Simulation summary

r2SCAN gives tetragonal palladium bismuth telluride (Pd6BiTe2) (space group I4mm) an average volume per atom of 19.7 Å³/atom.
PBEsol gives cubic Ti3Pb intermetallic (space group Pm-3m) an average volume per atom of 17.9 Å³/atom.
LDA predicts that rhombohedral Ag3AsO3 (space group R3c) (-0.75% biaxial strain in the (0001) plane) has an average volume per atom of 13.2 Å³/atom.
PET-OMat-S+D3(BJ) (machine-learned potential) predicts that monoclinic magnesium zinc mercury selenide (MgZnHg4Se6) (space group Cm) has an average volume per atom of 27.6 Å³/atom.
LAK gives tetragonal lithium calcium zirconium arsenide (Li2CaZrAs4) (space group P4mm) (-0.75% biaxial strain in the (110) plane) an average volume per atom of 19.4 Å³/atom.
r2SCAN gives cubic zirconium titanium oxide (Zr3TiO8) (space group P-43m) (at 5 GPa) an average volume per atom of 10.7 Å³/atom.
r2SCAN+D3(BJ) predicts that orthorhombic carbon bisulfide (space group Pbcn) (at 2 GPa) has an average volume per atom of 22.0 Å³/atom.
r2SCAN gives orthorhombic Nb2TaTi3GeSi2 (space group Imm2) an average volume per atom of 16.0 Å³/atom.
PBEsol predicts that TiCoNi2Ge2 (space group P4mm) has an average volume per atom of 12.9 Å³/atom.
r2SCAN predicts that orthorhombic Mg3OSe2 (space group Immm) has an average volume per atom of 16.6 Å³/atom.
PBEsol predicts that hexagonal uranium iridium germanide (UIr6Ge6) (space group P6/mmm) (remark: not the ground state) has an average volume per atom of 15.9 Å³/atom.
r2SCAN gives Sn3Pb5O8 (space group Cm) an average volume per atom of 19.5 Å³/atom.